| Compound | Case | Theory | Transition-state Si–Si bond length for the bond being broken [angstrom] | Magnitude of the imaginary vibrational wavenumber at the saddle point, slab kept rigid [1/cm] | net atomic Bader charges summed over the adsorbate in the transition state [e] | E_ZPE(TS) − E_ZPE(IS) [eV] |
|---|---|---|---|---|---|---|
| elementary step Si3H8* → SiH3SiH2* + SiH3* on NiSi(111) (Ni/Si termination) precovered with 6.9 Cl per nm² | 1.16 nm² cell | rev-vdW-DF2 | 2.75 | 91 | 0.11 | -0.02 |
| the reaction SiH3SiH2SiH2* → SiH3SiH2* + SiH2* on Mo/Si-terminated tetragonal MoSi2(110) | - | rev-vdW-DF2 | 3.39 | 111 | -0.71 | -0.03 |